DFT results

Calculations on low cristobalite (silicon(IV) oxide) ((100) plane strained biaxially by -1%) with HSE06 yield a theoretical band-gap energy of 7.46 eV. Measurements on unstrained SiO2 (phase not stated) find a band gap of 9.0 eV (indirect).

With HSE06, we obtain for Pb3S2Se (space group I4/mmm) (at 2 GPa) a theoretical band-gap energy of 0.68 eV.

Calculations on In2Ga5P3Bi4 (space group #160) (lattice parameters set to In2Ga5P3Sb4 values) with r2SCAN yield a theoretical band-gap energy of 0.00 eV.

With r²SCAN+SOC, we obtain for Mo2NbSe2Te4 (space group #156) a theoretical band-gap energy of 0.00 eV.

Calculations on HfCu2Ba2S5 (space group #12) with LDA yield a theoretical band-gap energy of 0.15 eV.

With SCAN, we obtain for InSbGeTe4 (space group #160) a theoretical band-gap energy of 0.18 eV.

Calculations on InB3Sb2As2 (space group #38) with r²SCAN+D3(BJ)-ATM yield a theoretical band-gap energy of 0.00 eV.

Calculations on Ga2Na2S3Se (space group #160) with rVV10 yield a theoretical band-gap energy of 0.00 eV.

With LDA, we obtain for Hg4SSe2Te (space group C2/m) (on the lattice of Sn4SSe2Te) a theoretical band-gap energy of 0.00 eV.

With LDA, we obtain for AgAuMgBa (space group #160) a theoretical band-gap energy of 0.00 eV.

With HSE06, we obtain for AlInN2 (space group #166) a theoretical band-gap energy of 3.11 eV. Experiment gives Al0.5In0.5N (alloy, wurtzite, P63mc) an optical gap of 2.56 eV (film, sputtered on sapphire, degenerate n-type 10^20-10^21 cm-3, Burstein-Moss shifted).

Calculations on GaInO3 II (-2.25% strain applied along the [11-20] axis) with LDA yield a theoretical band-gap energy of 1.58 eV. As measured, unstrained GaInO3 (β-Ga2O3 type, C2/m) has a band gap of 3.3 eV (approximate).